DFT results

Calculations on the reaction MoBr4(g) + 3 SiH4(g) → MoSi2(s) + SiBr4(g) + 6 H2(g) with optB88-vdW//rev-vdW-DF2 (remark: this method missed its lab check, putting depositions too far uphill) yield an electronic energy of reaction of -3.30 eV, a reaction Gibbs energy at 200 °C with all gaseous species at partial pressures of 1 bar of -4.61 eV, a reaction Gibbs energy at 300 °C with all gaseous species at partial pressures of 1 bar of -4.85 eV and a reaction Gibbs energy at 400 °C with all gaseous species at partial pressures of 1 bar of -5.11 eV.
Calculations on the reaction Ir(hfac)(CO)2(g) + 1/2 BH3(g) → Ir(s) + 1/2 BH2OC(CF3)(CHC(CF3)(O))(g) + 1/2 Hhfac(g) + 2 CO(g) (Hhfac: hexafluoroacetylacetone (enol), hfac: hexafluoroacetylacetonate) with RPBE//rev-vdW-DF2 (remark: this method missed its lab check, putting depositions too far uphill) yield an electronic energy of reaction of 0.54 eV, a reaction Gibbs energy at 200 °C with all gaseous species at partial pressures of 1 bar of -0.59 eV, a reaction Gibbs energy at 300 °C with all gaseous species at partial pressures of 1 bar of -0.81 eV and a reaction Gibbs energy at 400 °C with all gaseous species at partial pressures of 1 bar of -1.03 eV.
Calculations on the reaction 1/2 [Cu(Me-amd)]2(g) + 1/2 B2H6(g) → Cu(s) + BH2N(C(CH3)(NCH3))(CH3)(g) + 1/2 H2(g) (Me-amd: N,N'-dimethylacetamidinate) with r2SCAN+rVV10//rev-vdW-DF2 (remark: this method missed its lab check, putting depositions too far uphill) yield an electronic energy of reaction of -1.17 eV, a reaction Gibbs energy at 200 °C with all gaseous species at partial pressures of 1 bar of -1.61 eV, a reaction Gibbs energy at 300 °C with all gaseous species at partial pressures of 1 bar of -1.69 eV and a reaction Gibbs energy at 400 °C with all gaseous species at partial pressures of 1 bar of -1.77 eV.
With r2SCAN+rVV10//rev-vdW-DF2, we obtain for the reaction NiCp(NO)(g) + 5 NH3(g) → Ni(s) + 5 HCN(g) + 15/2 H2(g) + NO(g) (remark: this method missed its lab check, putting depositions too far uphill) an electronic energy of reaction of 12.00 eV, a reaction Gibbs energy at 200 °C with all gaseous species at partial pressures of 1 bar of 5.34 eV, a reaction Gibbs energy at 300 °C with all gaseous species at partial pressures of 1 bar of 4.33 eV and a reaction Gibbs energy at 400 °C with all gaseous species at partial pressures of 1 bar of 3.29 eV.
Calculations on the reaction 5/2 Al(C2H5)3(g) + 1/2 [RuF5]2(g) → Ru(s) + 5/2 Al(C2H5)2F(g) + 5/2 C2H4(g) + 5/2 HF(g) with optB88-vdW//rev-vdW-DF2 (remark: this method missed its lab check, putting depositions too far uphill) yield an electronic energy of reaction of -4.61 eV, a reaction Gibbs energy at 200 °C with all gaseous species at partial pressures of 1 bar of -7.95 eV, a reaction Gibbs energy at 300 °C with all gaseous species at partial pressures of 1 bar of -8.60 eV and a reaction Gibbs energy at 400 °C with all gaseous species at partial pressures of 1 bar of -9.24 eV.
Calculations on the reaction 2 Al(C2H5)3(g) + 1/3 Ru3(CO)12(g) → RuAl2(s) + 6 C2H4(g) + 4 CO(g) + 3 H2(g) with rev-vdW-DF2 (remark: this method missed its lab check, putting depositions too far uphill) yield an electronic energy of reaction of 6.46 eV, a reaction Gibbs energy at 200 °C with all gaseous species at partial pressures of 1 bar of -1.35 eV, a reaction Gibbs energy at 300 °C with all gaseous species at partial pressures of 1 bar of -2.75 eV and a reaction Gibbs energy at 400 °C with all gaseous species at partial pressures of 1 bar of -4.14 eV.
Calculations on the gas–solid reaction W(C6H6)2(g) + 3 N2H4(g) -> W(s) + C6H6(g) + 6 HCN(g) + 6 H2(g) with rev-vdW-DF2 (remark: this method missed its lab check, putting depositions too far uphill) yield an electronic energy of reaction of 4.72 eV, a reaction Gibbs energy at 200 °C with all gaseous species at partial pressures of 1 bar of -3.20 eV, a reaction Gibbs energy at 300 °C with all gaseous species at partial pressures of 1 bar of -4.50 eV and a reaction Gibbs energy at 400 °C with all gaseous species at partial pressures of 1 bar of -5.81 eV.
Calculations on the reaction Sc(Me-amd)3(g) + 3 SiH2I2(g) → ScSi(s) + 2 SiHI3(g) + 4 C2H2(g) + 4 HCN(g) + 19/2 H2(g) + N2(g) (Me-amd: N,N'-dimethylacetamidinate) with r2SCAN+rVV10//rev-vdW-DF2 (remark: this method missed its lab check, putting depositions too far uphill) yield an electronic energy of reaction of 22.44 eV, a reaction Gibbs energy at 200 °C with all gaseous species at partial pressures of 1 bar of 9.27 eV, a reaction Gibbs energy at 300 °C with all gaseous species at partial pressures of 1 bar of 7.03 eV and a reaction Gibbs energy at 400 °C with all gaseous species at partial pressures of 1 bar of 4.76 eV.
Calculations on 5 Ti(N(CH3)2)4(g) + 2 Si2Cl6(g) → Ti5Si4(s) + 20 CH3NCH2(g) + 4 H2(g) + 12 HCl(g) with RPBE//rev-vdW-DF2 (remark: this method missed its lab check, putting depositions too far uphill) yield an electronic energy of reaction of 28.83 eV, a reaction Gibbs energy at 200 °C with all gaseous species at partial pressures of 1 bar of 5.68 eV, a reaction Gibbs energy at 300 °C with all gaseous species at partial pressures of 1 bar of 1.57 eV and a reaction Gibbs energy at 400 °C with all gaseous species at partial pressures of 1 bar of -2.56 eV.
Calculations on the reaction Ti(CH3)2Cp2(g) + SiH4(g) → TiSi(s) + 16/7 CpH(g) + 2 H2(g) + 4/7 CH4(g) with rev-vdW-DF2 (remark: this method missed its lab check, putting depositions too far uphill) yield an electronic energy of reaction of 0.50 eV, a reaction Gibbs energy at 200 °C with all gaseous species at partial pressures of 1 bar of -1.43 eV, a reaction Gibbs energy at 300 °C with all gaseous species at partial pressures of 1 bar of -1.79 eV and a reaction Gibbs energy at 400 °C with all gaseous species at partial pressures of 1 bar of -2.16 eV.
Calculations on the reaction Co(acac)2(g) + 4 Zn(C2H5)2(g) → Co(s) + 4 Zn(g) + 2 CH3CCH(g) + 8 C2H4(g) + 4 CO(g) + 7 H2(g) (acac: acetylacetonate) with rev-vdW-DF2 (remark: this method missed its lab check, putting depositions too far uphill) yield an electronic energy of reaction of 17.56 eV, a reaction Gibbs energy at 200 °C with all gaseous species at partial pressures of 1 bar of 2.41 eV, a reaction Gibbs energy at 300 °C with all gaseous species at partial pressures of 1 bar of -0.29 eV and a reaction Gibbs energy at 400 °C with all gaseous species at partial pressures of 1 bar of -2.98 eV.
Calculations on the reaction ZrCl4(g) + 2 SiH4(g) → ZrSi2(s) + 2 H2(g) + 4 HCl(g), per ZrCl4 consumed with r2SCAN+rVV10//rev-vdW-DF2 (remark: this method missed its lab check, putting depositions too far uphill) yield an electronic energy of reaction of 3.40 eV, a reaction Gibbs energy at 200 °C with all gaseous species at partial pressures of 1 bar of 1.73 eV, a reaction Gibbs energy at 300 °C with all gaseous species at partial pressures of 1 bar of 1.40 eV and a reaction Gibbs energy at 400 °C with all gaseous species at partial pressures of 1 bar of 1.07 eV.
Calculations on the reaction MoO2(acac)2(g) + 3 BH3(g) → Mo(s) + 2 CH2CCHCCH(g) + 3 BH2OH(g) + 3 H2O(g) (acac: acetylacetonate) with RPBE//rev-vdW-DF2 (remark: this method missed its lab check, putting depositions too far uphill) yield an electronic energy of reaction of 3.11 eV, a reaction Gibbs energy at 200 °C with all gaseous species at partial pressures of 1 bar of -0.45 eV, a reaction Gibbs energy at 300 °C with all gaseous species at partial pressures of 1 bar of -1.18 eV and a reaction Gibbs energy at 400 °C with all gaseous species at partial pressures of 1 bar of -1.90 eV.